DFT results

AgPd4 in R-3m, no. 166, (10-11) facet, 7.1 Å film by DFT-PBEsol → density of electronic states g(E) within roughly 0.2 eV on either side of the Fermi level 1.763 states/eV per atom
Al8Cu3Co3 in P-1, no. 2, neutral V_Cu defect (10-fold site), 28-atom cell by DFT-r2SCAN → average displacement of first-nearest-neighbor atoms away from the defect site -0.028 Å, largest atomic shift in the host crystal 0.076 Å
Sn3In4O12 in P1, no. 1 by DFT-PBEsol → 50th-percentile optical transition energy 7.651 eV
CuGeSiP3, slab cut parallel to the (010) plane, about 8 Å thick (on the ordered crystal's own axes) by vdW-DF3-opt1 → ionization potential 5.29 eV
In2Te in Cmcm, no. 63 by PET-MAD-S 1.6 (machine-learned potential) → V/N 30.6 Å^3/atom
PbLa in I4_1/amd, no. 141, (001) facet, 16.6 Å film by DFT-r2SCAN → average distance from each atom to its closest neighbor 3.360 Å, height difference between the highest and lowest nuclei in the film 14.46 Å, shortest nearest-neighbor distance 3.358 Å
AuAg2SiSe4 in I-42m, (100) surface, 14.4 Å film by r2SCAN+SOC → density of electronic states g(E) within roughly 0.2 eV on either side of the Fermi level 0.493 states/eV per atom
Fe2CaSi2 in I4/mmm, no. 139, (101) facet, 3.6 Å film by HSE12s (remark: doubtful) → spin polarisation of the electronic states near the Fermi level 91.62 %
δ-Al3Pd2, Co_Pd defect, 1 in 18 by rVV10 (remark: doubtful: the average over energy may be far from the value at the Fermi level itself, and can even change the other way) → density of electronic states g(E) within roughly 0.4 eV on either side of the Fermi level 0.250 states/eV per atom
Ga3Al4P6As in R3m, neutral Al vacancy (site 4 of 4), 42-atom cell by optPBE-vdW (remark: doubtful: the moment doesn't fit the electron count, so bands are partly filled on this k-mesh) → theoretical maximum gap around the Fermi energy 0.973 eV, theoretical E_gap (HOMO-LUMO) 0.000 eV
NbZr3HfN5 in Imm2, no. 44, (010) facet, 4.5 Å film by DFT-r2SCAN → average distance from each atom to its closest neighbor 2.186 Å, height difference between the highest and lowest nuclei in the film 2.767 Å, shortest nearest-neighbor distance 2.107 Å
SOD-ZnO, N_O defect, 1 in 12 by AM05 → net spin magnetic moment per cell 0.983 Bohr magnetons, maximum local spin moment 0.405 Bohr magnetons
TaRh3 in R-3m, (0001) surface, 11.0 Å film by DFT-HSE06 → work function Φ 4.66 eV
YZrGe in I4/mmm, (100) surface, 8.2 Å film by r2SCAN+SOC → γ_surf 1.53 J m⁻²
AuAgS2 in C2/m, no. 12, (010) facet, 3.6 Å film by DFT (LDA) → density of electronic states g(E) within roughly 0.2 eV on either side of the Fermi level 0.709 states/eV per atom
Ag2Cr2SbS6 in C2/m, no. 12, (010) facet, 16.1 Å film by DFT-PBEsol → CBM depth below vacuum 4.70 eV